{"compound": "gas-phase dissociation MoCp2(OH)2⁻ (rearranged) → MoCp(OH)2 + Cp⁻", "method": "ωB97M-V//ωB97X-D3(BJ)", "remark": "not checked against measurements; a ground state's spin is unsure", "energy of dissociation at 0 K [eV]": 1.29}
{"compound": "removal of one neutral oxygen atom from ReOBr⁺ in vacuum to leave ReBr⁺", "method": "ωB97M-V//ωB97X-D3(BJ)", "remark": "not checked against measurements; includes a large, rough spin-orbit shift", "energy of dissociation at 0 K [eV]": 5.41}
{"compound": "H⁻ + RuF dissociation channel of isolated RuHF⁻", "method": "ωB97M-V//ωB97X-D3(BJ)", "remark": "not checked against measurements; unsure, as CCSD(T) disagrees", "energy of dissociation at 0 K [eV]": 3.75}
{"compound": "gas-phase dissociation GaMe(OEt)⁻ → Ga(OEt) + CH3⁻", "method": "ωB97M-V//ωB97X-D3(BJ)", "remark": "not checked against measurements", "energy of dissociation at 0 K [eV]": 2.29}
{"compound": "the gas-phase dissociation SiH2ClI⁺ → SiHClI + H⁺", "method": "ωB97M-V//ωB97X-D3(BJ)", "remark": "not checked against measurements", "energy of dissociation at 0 K [eV]": 7.60}
{"compound": "gas-phase dissociation SnH2(OMe)2⁻ → SnH(OMe)2⁻ + H", "method": "ωB97M-V//ωB97X-D3(BJ)", "remark": "not checked against measurements", "energy of dissociation at 0 K [eV]": 0.88}
{"compound": "gas-phase dissociation SnF4(py)⁻ → SnF3(py)⁻ (as loosely held pieces) + F", "system": "py: pyridine", "method": "ωB97M-V//ωB97X-D3(BJ)", "remark": "not checked against measurements", "energy of dissociation at 0 K [eV]": 2.63}
{"compound": "the gas-phase dissociation SiMe3(OAc)⁻ → SiMe2(OAc) + CH3⁻", "method": "ωB97M-V//ωB97X-D3(BJ)", "remark": "not checked against measurements; the ion is at best metastable", "energy of dissociation at 0 K [eV]": 2.97}